DFT results

ZrMoB2 in Amm2
functional: r²SCAN
44 component of the elastic stiffness tensor in Voigt notation: 198 GPa
55 component of the elastic stiffness tensor in Voigt notation: 185 GPa
66 component of the elastic stiffness tensor in Voigt notation: 215 GPa

Ba5SnCl5 in C2/m
functional: r2SCAN+rVV10
average QTAIM atomic volume of Ba: 31.0 Å3
average QTAIM atomic volume of Sn: 57.5 Å3
average QTAIM atomic volume of Cl: 37.4 Å3

YZnGa2Al in I-4m2
functional: r²SCAN
N(E_F): 0.41 per eV per atom

LaGeI in P-3m1
functional: r2SCAN+rVV10
cell volume per atom: 32 Å3/atom

Ni4AuIn in F-43m
functional: r²SCAN
average QTAIM atomic volume of Ni: 11.4 Å3
average QTAIM atomic volume of Au: 18.5 Å3
average QTAIM atomic volume of In: 14.5 Å3

Mg30NiNbO32 in P4/mmm
functional: r2SCAN+U shifted to the HSE06 gap
computed energy difference ΔE (absorption onset minus band gap): 0.00 eV
photon energy hν at the 10 per micron onset of direct absorption: 6.80 eV
absorption coefficient at 589 nm from direct transitions: 0.00 per μm
ideal solar cell efficiency for a 0.5 μm thick absorber with direct absorption only: 2.9 %

KCaBO3 in C2/m
functional: r²SCAN
m_h at 23° to [001]: 5.4 m₀
hole mass along the b-axis: 6.6 m₀
hole mass m_h at 6 degrees from [101]: 15 m₀

Zr2PN in P63/mmc
functional: r²SCAN
reflectance at a wavelength of 450 nm: 51 %
reflectance at a wavelength of 550 nm: 50 %
reflectance at a wavelength of 633 nm: 55 %
reflectance at a wavelength of 650 nm: 55 %

Li2AgNpCl8 in P-1
functional: r2SCAN+U
enthalpy of formation: -1.7 eV per atom

YSc2Al in P4/mmm
functional: r²SCAN
EFG V_zz (Al): 0.41 ×10²¹ V/m²
EFG asymmetry parameter η at the Al site: 0.00
size of the Al NMR quadrupolar coupling C_Q: 1.46 MHz
highest pure quadrupole resonance frequency of aluminum: 0.437 MHz

Tl2PbHfS4 in C2/c
functional: HSE
computed energy band gap: 1.4 eV

Y5Tl3 in P63/mcm
functional: r²SCAN
theoretical density: 7.49 g/cm^3